First-principles data

TASK run on triiron aluminide (space group Fm3̄m) finished: total magnetic moment per atom = 1.89 Bohr magnetons per atom; vs observed: saturation moment per atom = 1.3 μB
DFT-PBEsol run on IrCo2Ni2 (space group P4/m), 1 + 1 superlattice (remark: doubtful) finished: total magnetic moment per atom = 0.92 Bohr magnetons per atom
DFT-PBEsol run on MnFeCo₂Ge₂ (space group Pmc2₁), SL with (m, n) = (1, 1) finished: total magnetic moment per atom = 0.99 Bohr magnetons per atom
DFT-r2SCAN run on CoAu2Ni2 (space group I4mm) finished: total magnetic moment per atom = 0.60 Bohr magnetons per atom
vdW-DF2 run on Ti₂Cu₃ (space group P4/nmm) finished: total magnetic moment per atom = 0.07 Bohr magnetons per atom
r2SCAN+rVV10 run on Mn2Ga2Se5, sheet, two layers, parallel, Se over Ga finished: total magnetic moment per atom = 1.11 Bohr magnetons per atom
DFT-r2SCAN run on Fe₃CuSb₄Te₄ (space group Pm) (remark: not the ground state) finished: total magnetic moment per atom = 0.74 Bohr magnetons per atom
DFT-r2SCAN run on ZrHfCrSe (space group Pmma), 2 + 2 superlattice finished: total magnetic moment per atom = 0.73 Bohr magnetons per atom
DFT-HSE06 run on CoIrNiPtCu6 (space group P1), 2 + 2 superlattice finished: total magnetic moment per atom = 0.35 Bohr magnetons per atom
TM run on CaCe₃S₄ (space group Cmmm) finished: total magnetic moment per atom = 0.35 Bohr magnetons per atom
DFT (LDA) run on IrCoGe (space group P4/nmm) finished: total magnetic moment per atom = 0.36 Bohr magnetons per atom
DFT (LDA) run on CaMnAsH (space group P4/nmm) finished: total magnetic moment per atom = 0.40 Bohr magnetons per atom
HISS run on Ti₂AgAu (space group P2/m), SL with (m, n) = (2, 2) finished: total magnetic moment per atom = 0.79 Bohr magnetons per atom
DFT-PBEsol run on UCuSn (space group P6₃/mmc) finished: total magnetic moment per atom = 0.83 Bohr magnetons per atom
DFT-HSE06 run on huebnerite manganese(II) tungstate (remark: not the ground state) finished: total magnetic moment per atom = 0.83 Bohr magnetons per atom
DFT (LDA) run on SrCaIr₂O₆ (space group C2/m), SL with (m, n) = (2, 2) finished: total magnetic moment per atom = 0.00 Bohr magnetons per atom
DFT-HSE06 run on Co₈FeAg (space group P2/m), SL with (m, n) = (1, 1) finished: total magnetic moment per atom = 1.82 Bohr magnetons per atom
DFT-r2SCAN run on EuCuSeF (space group P4/nmm) finished: total magnetic moment per atom = 1.75 Bohr magnetons per atom
LDA (VWN) run on Zr₂Sc₂Co₃Ga (space group P4mm), SL with (m, n) = (2, 2) finished: total magnetic moment per atom = 0.14 Bohr magnetons per atom
TM run on Co₂PtNi₃ (space group Amm2) finished: total magnetic moment per atom = 1.00 Bohr magnetons per atom
DFT-r2SCAN run on TiMnCo4Sn2 (space group P4/nmm), 2 + 2 superlattice finished: total magnetic moment per atom = 0.88 Bohr magnetons per atom
AM05 run on VSnO₄ (space group P4̄2₁m), SL with (m, n) = (2, 2) finished: total magnetic moment per atom = 0.17 Bohr magnetons per atom
DFT-r2SCAN run on Ti₂FeCoNi₂GaAl (space group Pmm2), SL with (m, n) = (1, 1) finished: total magnetic moment per atom = 0.37 Bohr magnetons per atom
PBEsol+SOC run on Mn₄Al₂InGa (space group P4/mmm), SL with (m, n) = (1, 1) finished: total magnetic moment per atom = 1.19 Bohr magnetons per atom
GAM run on CrHfN2 (space group I41/amd) finished: total magnetic moment per atom = 0.74 Bohr magnetons per atom
DFT-PBEsol run on Pt₂Ni (space group I4/mmm) finished: total magnetic moment per atom = 0.45 Bohr magnetons per atom
DFT-HSE06 run on Fe2KSe2 (space group I4/mmm) finished: total magnetic moment per atom = 1.40 Bohr magnetons per atom
rev-vdW-DF2 run on Mn2FeNi (space group Cmmm) (remark: doubtful) finished: total magnetic moment per atom = 0.38 Bohr magnetons per atom
LDA (VWN) run on MnSeS (space group P3m1), SL with (m, n) = (1, 1) finished: total magnetic moment per atom = 0.94 Bohr magnetons per atom
DFT-PBEsol run on Co₂PtCu₃ (space group Amm2) finished: total magnetic moment per atom = 0.60 Bohr magnetons per atom
DFT-PBEsol run on GdNiSn (space group P63/mmc) finished: total magnetic moment per atom = 2.35 Bohr magnetons per atom
vdW-DF2 run on HfTiCu₃ (space group P2₁/m), SL with (m, n) = (2, 2) finished: total magnetic moment per atom = 0.05 Bohr magnetons per atom